Computed values

According to MACE-MPA-0 (machine-learned potential), Ir3Mo2Zn (space group P4/mmm) has a lowest optical phonon frequency at Γ (imaginary shown as negative) of 75.07 cm^-1.
At the CAM-B3LYP level, Al7NSb6 (space group I-4m2) (remark: doubtful: the k-mesh, or the interpolation on it, may be too coarse) shows a calculated bandgap of 5.30 eV.
At the DFT-r2SCAN level, GeNi7 (space group P-6m2) (+3.6% (0001) biaxial strain) shows an average DOS within approximately ±0.2 eV of the Fermi level of 1.303 states/eV per atom, a spin polarization P close to the Fermi level of -69.08 % and a largest local spin magnetic moment μ_spin of 0.819 μ_B.
According to DFT-PBEsol, Al5Ni2Sc (space group Immm) has a ρ of 4.002 g cm⁻³, a nearest-neighbor distance averaged over all atoms of 2.418 Å, a unit-cell edge length a of 3.784 Å, a unit-cell parameter b of 7.128 Å, a lattice constant c of 9.146 Å and a ⟨d_NN⟩ (Sc site, 18-fold coordination) of 3.251 Å.